Computed values

r2SCAN+rVV10 run on RuAl(110) with a terrace F coverage of 1.0 nm⁻², etch step *RuF3 + *F → RuF4(g) (the Ru is an adatom, and takes F from the terrace), 1.00 nm² surface cell (remark: not checked against measurements; its electronic state is in doubt; r2SCAN+rVV10's magnetism here may be an artefact; the open-shell product is less sure) finished: reaction energy (to the separated products) = 5.69 eV, desorption energy of the gaseous product = 4.62 eV, desorption energy of the gaseous product (from its lowest adsorbed form found) = 5.21 eV
optB88-vdW//rev-vdW-DF2 run on reaction RuCp(CO)2* → Ru(CO)2* + (Cp)* on Ru(10-11) (remark: this method puts whole depositions too far uphill) finished: reaction energy (each species adsorbed separately) = -0.33 eV
r2SCAN+rVV10//rev-vdW-DF2 run on cyclo[CCH(O)CH2CH2CCHCHCH2]* → cyclo[CCH(O)CH2CH2CCHCHCH]* + H* on Rh(100) (remark: not checked against measurements) finished: reaction energy (each species adsorbed separately) = -0.36 eV
RPBE//r2SCAN+rVV10 run on clean α-quartz SiO2(0001) terminated with Si–O–Si bridges, reaction Ta(NMe2)5 → Ta(NMe2)4* + NMe2* (dissociative adsorption), 1.44 nm² supercell (remark: not checked against measurements; another bond may react more easily; may be largely strain) finished: reaction energy (from the separated reactants to the product) = 4.89 eV
r2SCAN+rVV10 run on Si(111):H (1 H per top Si), etch step (*Si)3Si(OH) + H2O2(g) → (*Si)2Si(OH)2 + *Si(OH) (H2O2 breaking the Si-Si back bond), 1.15 nm² surface cell (remark: not checked against measurements) finished: reaction energy (from the separated reactants to the product) = -3.84 eV
RPBE//rev-vdW-DF2 run on AlH2(N(CH3)3)(ads) → AlH(N(CH3)3)(ads) + H(ads) on NiAl(100) (Al-terminated) (remark: this method puts whole depositions too far uphill) finished: reaction energy (each species adsorbed separately) = -0.25 eV
rev-vdW-DF2 run on decomposition of surface-bound CH3C(CH3)NCHCH to surface-bound CH3C(CH3)N and C2H2 on aluminum-terminated Ni2Al3(10-11) (remark: not checked against measurements) finished: reaction energy (each species adsorbed separately) = -0.96 eV
rev-vdW-DF2 run on cyclo[CCCH2CH2CCHCH2CH]* → cyclo[CCCH2CH2CCCH2CH]* + H* on Ir(100) (remark: not checked against measurements) finished: reaction energy (each species adsorbed separately) = -0.57 eV
r2SCAN+rVV10//rev-vdW-DF2 run on the reaction cyclo[C(CH3)CH2CH2CHCH]* → MeCpH* + H* on Si-terminated HfSi(210) (axes b < c < a), MeCpH: 1-methylcyclopentadiene (remark: not checked against measurements) finished: reaction energy (each species adsorbed separately) = 0.02 eV
r2SCAN+rVV10//rev-vdW-DF2 run on reaction Hf(NH2)Cp2* → HfCp2* + NH2* on Hf/N-terminated HfN(100) (remark: this method puts whole depositions too far uphill) finished: reaction energy (each species adsorbed separately) = 0.51 eV
rev-vdW-DF2 run on ZrCl* dissociation to Zr* + Cl* on Al-terminated ZrAl3(110) (D0₂₃ structure) (remark: this method puts whole depositions too far uphill) finished: reaction energy (each species adsorbed separately) = 0.76 eV
r2SCAN on r2SCAN+rVV10 geometries run on amorphous H12Si108 (a-Si:H, 10 at.% H), reaction Si-Si + HCl → Si-Cl + H-Si of one molecule with one Si-Si bond, for cleavage of one 2.29 Å bond selected for a low saddle-point energy, between the attacked Si (bonded to 4 Si) and the leaving Si (bonded to 4 Si, at 62°, 111° and 138° to the bond) (remark: the same calculation in r2SCAN+rVV10 missed its lab check on reaction energies; a learned potential made the glass; other bonds change too; some cells of the glass have a lower form; the attacked bond doesn't fully break) finished: reaction energy (from the free gas and the empty glass, negative if favourable) = -0.62 eV
RPBE//rev-vdW-DF2 run on dissociation of adsorbed SiH3CH3 into adsorbed SiH2CH3 and H on CO-precovered Co/Si-terminated CoSi(100) (3.4 CO/nm²), surface cell area 1.17 nm² (remark: not checked against measurements) finished: reaction energy (each species adsorbed separately) = -0.10 eV